formula; case; theory; remark; result
PH₃ adsorbed on TiN(111) with a full monolayer of NH at the next N lattice sites; coverage 1.08 × 10¹⁴ cm⁻², molecular state; RPA@PBEsol//r2SCAN+rVV10; "not checked against measurements; an idealized termination"; adsorption energy E_ads (negative = exothermic) -0.16 eV
H₂S(ads) on clean W(110); coverage 0.88 × 10¹⁴ cm⁻², molecular state; r2SCAN+rVV10; "this method missed its lab check; at best metastable, as a reacted form is lower in r2SCAN+rVV10"; adsorption energy E_ads (negative = exothermic) -1.41 eV
Hf(NEtMe)4 adsorbed on Si(100)-(2×1), with one Cl on each dimer atom; coverage 0.42 × 10¹⁴ cm⁻², molecular state; r2SCAN+rVV10; "not checked against measurements; the gap nearly closes, so it's sensitive to the cell and method"; adsorption energy E_ads (negative = exothermic) -0.67 eV
benzotriazole adsorbed on amorphous SiO2 with 2.1 OSiMe3 and 2.1 OH per nm²; coverage 0.69 × 10¹⁴ cm⁻², molecular state; rev-vdW-DF2//r2SCAN+rVV10; "not checked against measurements; distant slab atoms move, so it may depend on the cell's size; one small patch, and a learned potential made the glass; the surface is metastable, as it has a lower form"; adsorption energy E_ads (negative = exothermic) -0.81 eV
acetic acid adsorbed on amorphous Al2O3 with 7.2 OH per nm²; coverage 0.90 per nm², intact; rev-vdW-DF2//r2SCAN+rVV10; "not checked against measurements; one small patch, and a learned potential made the glass; the surface is metastable, as it has a lower form"; adsorption energy E_ads (negative = exothermic) -1.28 eV
O2 adsorbed on Mo/Si-terminated tetragonal MoSi2(110); -; optB88-vdW//rev-vdW-DF2; "the same calculation in rev-vdW-DF2 missed its lab check; some starts fell apart, so it may be short-lived"; "E_ads (negative if bound) -2.87 eV; formation energy (reference species: H₂O(g), H₂(g)) 1.90 eV"
HCl adsorbed on the Al/Sc-terminated Al₃Sc(111) surface; -; r2SCAN+rVV10//rev-vdW-DF2; "the same calculation in rev-vdW-DF2 missed its lab check; some starts fell apart, so it may be short-lived"; E_ads (negative if bound) -0.39 eV
ZnMe2 adsorbed on bare bixbyite In2O3(111); coverage 0.56 × 10¹⁴ cm⁻², molecular state; r2SCAN+rVV10; "not checked against measurements; at best metastable, as a reacted form is lower in r2SCAN+rVV10"; adsorption energy E_ads (negative = exothermic) -1.16 eV
MoF₆/Mo(110); -; r2SCAN+rVV10//rev-vdW-DF2; "the same calculation in rev-vdW-DF2 missed its lab check; an adsorbed state has a lower form, perhaps behind a barrier"; "E_ads (negative if bound) -3.37 eV; formation energy with Mo(s), HF(g) and H₂(g) as reference states -4.91 eV"
CH3CHNCH3 adsorbed on Ru/Si-terminated CsCl-type RuSi(110); -; RPBE//rev-vdW-DF2; the same calculation in rev-vdW-DF2 missed its lab check; "E_ads (negative if bound) -0.19 eV; formation energy relative to CH₄(g), NH₃(g) and H₂(g) 3.61 eV"
SiH₄ on β-Si₃N₄(0001) (6.0 Cl/nm², 6.0 NH/nm²); coverage 0.67 × 10¹⁴ cm⁻², molecular state; RPBE-D3//r2SCAN+rVV10; not checked against measurements; adsorption energy E_ads (negative = exothermic) -0.16 eV
SF6 adsorbed on 4H-SiC(0001), with one H on each top Si atom; coverage 1.02 per nm², intact; rev-vdW-DF2//r2SCAN+rVV10; not checked against measurements; adsorption energy E_ads (negative = exothermic) -0.15 eV
additional Cl adatom on Ir(111) already carrying 7.8 Cl atoms/nm²; surface cell area 1.03 nm²; r2SCAN+rVV10//rev-vdW-DF2; "the same calculation in rev-vdW-DF2 missed its lab check on clean surfaces; the search may have missed a lower arrangement of the layer"; "E_ads (negative if bound) -2.36 eV; change in adsorption energy relative to the clean surface (positive = weaker binding) 1.04 eV"
O₂ adsorbed on (0001)-oriented ruthenium after prior adsorption of 1.9 C₅H₅ groups per nm²; surface cell area 1.59 nm²; RPBE//rev-vdW-DF2; "the same calculation in rev-vdW-DF2 missed its lab check on clean surfaces; an adsorbed state may be short-lived"; E_ads (negative if bound) -1.56 eV
Al(CH3CH(CH2)CH3)3 adsorbed on Al-terminated θ-CuAl2(001) precovered with 15.9 Al per nm²; surface cell area 1.83 nm²; optB88-vdW//rev-vdW-DF2; "the same calculation in rev-vdW-DF2 missed its lab check on clean surfaces; the surface itself rearranges; a bond is so stretched that an adsorbate may be little more than its pieces; an adsorbed state may be short-lived"; E_ads (negative if bound) -1.58 eV
surface-bound Al(C₂H₅)₂(CH₃) on aluminum-terminated Al₃Ta(110); -; RPBE//rev-vdW-DF2; the same calculation in rev-vdW-DF2 missed its lab check; "E_ads (negative if bound) -0.15 eV; formation energy with Al(s), CH₄(g) and H₂(g) as reference states 3.86 eV"